First-principles data

Q: What does rev-vdW-DF2 give for splitting of HCOOH* into HCO* and OH* on the (0001) face of ruthenium with preadsorbed chlorine at 5.9 × 10¹⁴ cm⁻² (1.02 nm² cell) (remark: this method missed its lab check on clean surfaces' barriers; the barrier may be too high, as the path starts above the reactants' lowest state; any barrier to entering the layer is left out)?
A: The TS energy vs. gas-phase reactant is 0.06 eV.

Q: What does rev-vdW-DF2 give for the reaction SiH4* → SiH3* + H* on Si-terminated PtSi(011) (axes b < a < c) precovered with 5.7 F per nm² (1.58 nm² cell) (remark: this method missed its lab check on clean surfaces' barriers; the layer has a lower arrangement that the search missed; the surface itself rearranges; counts from the reactant's rearranged layer; any barrier to entering the layer is left out)?
A: The TS energy vs. gas-phase reactant is 0.24 eV.